FeCoNi2 [I4/mmm] (+2.4% biaxial strain in the (001) plane) was studied in r²SCAN, where its a equals 3.565 Å, its c equals 6.996 Å, its mass density equals 8.673 g/cc, its average nearest-neighbor distance equals 2.497 Å, its shortest Ni–neighbor distance in the first coordination shell equals 2.497 Å and its longest Ni–X distance (X = first-shell neighbor) equals 2.521 Å.
H8N2S2Si4 [C2/c, #15] ((100)-plane biaxial strain: -1%) was studied in r2SCAN+rVV10, where its a equals 14.95 Å, its b lattice parameter equals 4.710 Å, its c equals 12.58 Å, its mass density equals 1.625 g/cc, its average nearest-neighbor distance equals 1.562 Å and its shortest N–neighbor distance in the first coordination shell equals 1.468 Å.